GGA-PBEsol run on Mn₂FeGa (No. 123), V(Mn)⁰, 32-atom supercell finished: mean outward NN displacement Δr around the defect = -0.029 angstrom, maximum host-atom displacement = 0.135 angstrom
r²SCAN run on Al₇P₃As₃Sb (No. 44), V(Al)⁰ (site 3 of 7), 28-atom supercell (remark: doubtful: the cell, or its vacuum, may be too small for this result) finished: mean outward NN displacement Δr around the defect = 0.276 angstrom, maximum host-atom displacement = 0.737 angstrom
r²SCAN run on Cu₂ZnSiSe₄ (No. 121), V(Cu)⁰, 32-atom supercell finished: mean outward NN displacement Δr around the defect = -0.106 angstrom, maximum host-atom displacement = 0.118 angstrom
r²SCAN run on HfTi₃C₂ (No. 194), V(Hf)⁰, 48-atom supercell finished: mean outward NN displacement Δr around the defect = -0.001 angstrom, maximum host-atom displacement = 0.054 angstrom
r²SCAN run on BaInCrF6 (P3m1), neutral Cr vacancy, 54-atom cell finished: mean outward NN displacement Δr around the defect = 0.200 angstrom, maximum host-atom displacement = 0.901 angstrom
r²SCAN run on Hf₂ZrW₃C₆ (No. 12), V(W)⁰ (site 2 of 2), 24-atom supercell finished: mean outward NN displacement Δr around the defect = 0.061 angstrom, maximum host-atom displacement = 0.222 angstrom
r²SCAN run on InAl3P3As (C2), neutral Al vacancy (next to 1 As and 3 P), 48-atom cell finished: mean outward NN displacement Δr around the defect = -0.486 angstrom, maximum host-atom displacement = 1.952 angstrom
r²SCAN run on BaSrPdAl (No. 160), Al(Pd)⁰, 28-atom supercell finished: mean outward NN displacement Δr around the defect = 0.058 angstrom, maximum host-atom displacement = 0.058 angstrom